A surface Rh atom (bonded to 9 Rh, and to C and Co of the adsorbate; 0.2 Å above the adsorbate-free surface's top heavy atom; one of 2 alike) beside reacted dicobalt hexacarbonyl tert-butylacetylene (split into C10H10Co2O4 (on Rh) and 2 × CO (on Rh)) on bare Rh(111) (coverage 1.01 per nm²) was studied in RPBE ΔSCF on r2SCAN+rVV10 geometries (remark: its lab check passed, but had no case like this; other products may be lower), where its Rh 3d5/2 BE (vs. EF, one-point calibration to experiment) equals 306.94 eV and its Rh 3d5/2 core-level shift with respect to the substrate line equals -0.28 eV.